When Si<sub>Al</sub> in ordered Ga<sub>0.75</sub>Al<sub>0.25</sub>N in No. 6 is calculated with r2SCAN with HSE06 band edges, the (0/+) donor level above the valence band is 3.68 eV and the (0/+) donor level below the conduction band is 0.04 eV. When H<sub>i</sub> in As<sub>2</sub>SeS<sub>2</sub> in No. 14 is calculated with HSE06 hybrid DFT, the (−/+) transition level above the valence band is 1.39 eV and the (−/+) transition level below the conduction band is 0.40 eV. When In on Cd's site in CdZnSe2 in P-4m2 is calculated with r2SCAN+rVV10 with HSE06 band edges, the (0/+) donor level above the valence band is 1.82 eV and the (0/+) donor level below the conduction band is 0.02 eV. We ran HSE06 hybrid DFT on N<sub>S</sub> in LaBiCu<sub>2</sub>O<sub>2</sub>S<sub>2</sub> in No. 99 (1a (0, 0, 0.51)) and found that its (−/0) acceptor level above the valence band is 0.57 eV and its (−/0) acceptor level below the conduction band is 0.85 eV.